Calculated properties

1. low-density non-crystalline InGaZnO4 (mass density 4.75 g/cm³), O atom (bonded to 2 In, 1 Ga and 1 Zn; 3.53 Å from the defect) at an O vacancy (charge +2; the missing O was bonded to 3 In and 1 Ga; nearest metals In at 2.4 Å, In at 2.6 Å, Ga at 2.7 Å, In at 3.0 Å and Zn at 3.6 Å): LAK on r2SCAN geometries (remark: such values missed their lab check; a learned potential made the glass; the structure isn't a minimum in HSE06; includes a lasting rearrangement of the glass) ¹⁷O quadrupole coupling constant (C_Q) 1.67 MHz